DFT results

When a Pt atom occupying a Ni lattice site (next to 4 Fe, 4 Mn and 4 Ni) in intermetallic Mn2Fe3Pd3Ni2 in P4mm (12.5% Pt doping) is calculated with r²SCAN (remark: not the ground state), the near-Fermi-level density of states (DOS, window half-width ≈ 0.4 eV) is 0.610 states/eV per atom, the spin polarization around the Fermi energy is -57.29 %, the total magnetic moment per cell is 77.84 Bohr magnetons and the largest atomic spin magnetic moment is 3.979 Bohr magnetons.
We ran r²SCAN on an Al atom occupying an In lattice site (8-fold site) in intermetallic IrIn3 in P42/mnm (1 in every 24 substituted) and found that its near-Fermi-level density of states (DOS, window half-width ≈ 0.4 eV) is 0.266 states/eV per atom.
We ran r²SCAN on a neutral Cu vacancy in Ti2MoCu in Fm-3m (32-atom cell) and found that its near-Fermi-level density of states (DOS, window half-width ≈ 0.4 eV) is 0.764 states/eV per atom.
When the neutral N interstitial in intermetallic VRh3 in P63/mmc (calculated in a cell of 24 atoms) is calculated with MVS, the near-Fermi-level density of states (DOS, window half-width ≈ 0.4 eV) is 0.783 states/eV per atom.